crystal, symmetry, system, theory, remark, result
amorphous phase of In-Ga-Zn-O with 1:1:4 cation stoichiometry, -, "O atom (bonded to 1 In, 1 Ga and 2 Zn; 3.19 Å from the defect) at interstitial H (charge -1; as H on metal; nearest metals Zn at 1.7 Å, Zn at 1.7 Å, In at 2.8 Å, Ga at 3.0 Å and Zn at 3.4 Å)", LAK on r2SCAN geometries, such values missed their lab check; a learned potential made the glass; usually not the lowest form at this charge, C_Q (e²qQ/h) of ¹⁷O 3.01 MHz
rutile TiO2, -, As interstitial, r2SCAN with HSE06 band edges, a lower state may be missing; a charge may not be stable; an unsure finite-size correction; the host's gap is unsure, charge-state transition level (+5/+3) referenced to the VBM 2.65 eV; charge-state transition level (+5/+3) under the CBM 0.73 eV
Cu, Fm-3m, "open [11-2] step on the (111) surface, unreconstructed monatomic step, vicinal (354) surface, terrace width 10.1 Å, Cu atom with coordination number 6 (cutoff 3.03 Å)", DFT-PBEsol, -, outward displacement from the bulk position normal to the vicinal surface -0.14 angstrom; mean bond strain with respect to the bulk crystal -2.8 %; centre of the occupied d band (ε_d − E_F) -2.33 eV
elementary step AlH2(N(CH3)3)* → AlH(N(CH3)3)* + H* over the Co(0001) slab, -, -, RPBE//rev-vdW-DF2, -, E_a from the adsorbed reactant 0.06 eV
formation of the [Ni(SO4)(OH)(H2O)4]⁻ anion by H⁺ release from aqueous [Ni(SO4)(H2O)5], -, "ligand, in any protonation state: sulfate", LC-ωPBE-D3(BJ)/SMD//B3LYP-D4 with no outer waters and a literature proton hydration energy, the same calculation in ωB97M-V/SMD missed its lab check; the method's mean absolute error on like measurements is 4.1 log units, ionisation constant pKa at 25 °C 15.1
"(Mg, Ta)-codoped w-AlN with Mg on 25% and Ta on 12.5% of cation sites", -, "(0001) film, biaxial strain ε = -3%, one quasi-random cation arrangement in an Al30Mg12Ta6N48 cell", DFT-PBEsol, not checked against measurements, longitudinal wave velocity along the c axis at constant electric displacement 8.25 km/s
α-quartz SiO2, -, "pair made of Ge substituting for Si and Al substituting for Si, charge 0, spin 1/2, about C1 symmetry, nucleus: Si with 4 O at 1.59 to 1.62 Å, 3.5 Å from the atom with the most spin", PBEsol on HSE06 geometries, "HSE06, which gave the structure, may spread the hole too far; the isotropic part lacks core polarization", Fermi-contact hyperfine coupling a for silicon-29 4.36 MHz; axial spin-dipolar term b of the ²⁹Si A-tensor (A∥ = a_iso + 2b) -0.29 MHz
gas-phase dissociative ionization e⁻ + GeCl2(OiPr) → GeCl2 + OiPr⁺ (rearranged) + 2 e⁻, -, -, B2GP-PLYP-D3(BJ)//ωB97X-D3(BJ), not checked against measurements, reaction threshold energy from thermochemistry at 0 K 7.47 eV
the aqueous cleavage of the Si-N bond of Si(OH)3-NH2 (a cluster model of silicon nitride) by acid hydrolysis with H3O⁺, -, "6 further explicit waters, etchant at 1 mol/L, associative path", LC-ωPBE-D3(BJ)/SMD//B3LYP-D4, "this method missed its lab check; in ωB97M-V/SMD it lies below a neighboring minimum, so is no barrier from that side", "ΔG of TS2 vs. separated reactants (H transfer, 25 °C) -13.9 kJ/mol"
Cu2Cd Laves phase, P6_3/mmc, geometry optimized at the r²SCAN level, r2SCAN + Boltzmann transport with a constant relaxation time, this method missed its lab check on Hall coefficients for a constant mean free path, "ordinary R_H (B ∥ a, B → 0, 295 K) -2.16 ×10⁻¹⁰ m³/C; low-field ordinary Hall coeff. (295 K, B ∥ c, n-type negative) -1.67 ×10⁻¹⁰ m³/C; 295 K ordinary Hall coeff. (low field, avg. over directions, − for electrons, + for holes) -2.00 ×10⁻¹⁰ m³/C"
"Si(111), with one CH3 on each top Si atom", -, "etch step (*Si)3Si(CH3) + H2O(g) → (*Si)3Si(OH) + CH4(g) (H2O replacing CH3), 1.15 nm² cell", r2SCAN+rVV10, -, "r(Si-O) at the TS, bond formed 2.89 angstrom; r(C-H) at the TS, bond formed 1.24 angstrom; oxygen-hydrogen distance in the transition-state geometry, for the bond that breaks 1.42 angstrom; silicon-carbon distance in the transition-state geometry, for the bond that breaks 2.26 angstrom; lower bound on the imaginary frequency of the transition state 709 cm-1"
pristine TiN(100) after an uptake of 5.6 F atoms nm⁻², -, "recoil ejection of F from the surface, primary knock-on atom F in the topmost position, 1 F–Ti bond to the slab, directed along the normal toward vacuum, 0.71 nm² cell, 0 K", r2SCAN+rVV10 on r2SCAN geometries, not checked against measurements, energy cost of removing a neutral fluorine atom with all atomic positions fixed 6.09 eV
TiAlN2, I4_1/amd, "vacancy-mediated migration of Ag, ordered compound, not a random alloy, X_N–V_N pair (X = migrating atom)", PBEsol on r2SCAN geometries, not checked against measurements; activation energies built on it missed their lab check, "migration barrier within the (001) plane 3.35 eV; upper limit on the migration energy for diffusion in all three dimensions 3.75 eV; E_saddle,max (solute hops) − E_min (solute–vacancy pair) 1.59 eV"
alpha-GaN, -, Ni interstitial, DFT (r2SCAN), a lower state may be missing, "unpaired-electron count n_unp at a net charge of +2 2; unpaired-electron count n_unp at a net charge of +1 1; unpaired-electron count n_unp at a net charge of 0 0.0; Ni site-projected magnetic moment inside the PAW augmentation sphere, defect charge +2 1.37 μ_B; Ni site-projected magnetic moment inside the PAW augmentation sphere, defect charge +1 0.74 μ_B"
Si2N2O, Cmc21, "F on O's site next to a vacancy of Si, charge -3, C1 symmetry, atom: the defect's F, with 1 Si as neighbours", DFT (r2SCAN), -, Einstein frequency along the stiffest axis (all other atoms fixed) 727 cm-1; Einstein wavenumber along the intermediate principal axis (all other atoms fixed) 233 cm-1; single-atom vibrational frequency in the softest direction with all other atoms frozen 197 cm-1
bare Ru(0001) surface, -, "reaction HCOOH → O2CH* + H* (by O-H scission), supercell area of 1.01 nm²", optB88-vdW//r2SCAN+rVV10, r2SCAN+rVV10 missed its lab check on barriers, activation barrier relative to the adsorbed state 0.34 eV; E_TS relative to the separated reactants -0.50 eV